Simulation summary

When CdFeS2 (I-42d) is calculated with HSE06, the calculated band-gap energy is 2.4 eV.